DFT results

Pt3Te2Se4 (space group Cm, monoclinic); r2SCAN; theoretical band-gap energy: 0.00 eV